First-principles data

2,2,6,6-tetramethyl-3,5-heptanedione (enol) adsorbed on methylated amorphous SiO2 (a model of SiOCH), with 2.8 Si-CH3 and 1.4 OH per nm² (1.45 nm² cell, gas at 10 Pa) was studied in transition-state theory on ωB97M-V//r2SCAN+rVV10 (remark: not checked against measurements; one patch of a glass that a learned potential made; the slab may have a lower form), where its log10(equilibrium coverage) of the molecularly adsorbed species at 250 °C, as a fraction of sites and with reactions neglected equals -4.6.